Calculated properties

According to r2SCAN meta-GGA, the (11-20) surface of La2MgGeO6 (R-3) has a surface energy of 1.2 J/m². At the r2SCAN meta-GGA level, the (100) surface of ScIrCu (Imma) shows a surface energy of 1.9 J/m².